Computed values

Within r2SCAN, zirconia with a Co3Tc metal gate (remark: a learned potential made the glass) is found to have a workfunction of the detached gate metal of 4.376 eV and a work of separation W_sep without relaxation of 2.163 J/m^2.

Within r2SCAN, SbTl on amorphous HfO2 (remark: a learned potential made the glass) is found to have a workfunction of the detached gate metal of 3.703 eV and a work of separation W_sep without relaxation of 0.478 J/m^2.

largely disordered Al3Nb on amorphous ZrO2 with 7 O/nm² between them was studied in r2SCAN (remark: a learned potential made the glass), where its workfunction of the detached gate metal equals 4.571 eV.

Within r2SCAN, crystalline AgTi on amorphous HfSiO4 with 2 O/nm² between them (remark: a learned potential made the glass) is found to have a workfunction of the detached gate metal of 4.168 eV and a work of separation W_sep without relaxation of 1.835 J/m^2.